First-principles data

Within DFT-HSE06, the (110) face of MgZrPdAg (No. 216) (18.6-Å-thick slab) is found to have a computed band gap of 0.00 eV.

Within WC, the neutral point defect V<sub>Zn</sub> in MgZnAl<sub>4</sub>O<sub>8</sub> (No. 160) (supercell of 56 atoms) is found to have a net spin magnetic moment per cell of 2 μ_B and a maximum local spin moment of 0.148 μ_B.

Within r2SCAN+rVV10, the point defect Ti<sub>Lu</sub> (site 2 of 3) in YLuO<sub>3</sub> (No. 8) (site fraction 1/6) (remark: doubtful) is found to have a computed largest gap near E<sub>F</sub> of 3.059 eV.

YAgS<sub>2</sub> (No. 156) was studied in DFT-HSE06, where its atomic volume equals 23.5 Å³ per atom.

Within DFT-r2SCAN, the point defect Rh<sub>In</sub> in wolframite-type InVO<sub>4</sub> (site fraction 1/4) is found to have an a of 4.661 Å, a b of 5.599 Å, a cell parameter along the c axis of 4.941 Å, an average distance from the dopant site to its 6 nearest neighbors of 2.042 Å and a relative change in volume per atom of -2.580 %.

A neutral Sb vacancy in CsKCd2Sb2 (P-3m1) (24-atom cell, from the pure elements) was studied in DFT (LDA) (remark: doubtful: it includes the strain energy of another functional's geometry), where its formation energy E<sub>f</sub> equals 2.27 eV.

Within HISS, the neutral point defect V<sub>O</sub> (site 2 of 4) in Lu<sub>2</sub>ZnO<sub>4</sub> (No. 12) (supercell of 28 atoms) is found to have a computed largest gap near E<sub>F</sub> of 3.112 eV and a computed energy separation between the highest filled and lowest empty states of 3.112 eV.

Li2BaCd2Ge2 (R-3m) was studied in PET-MAD-S 1.6 (machine-learned potential), where its atomic volume equals 23.1 Å³ per atom.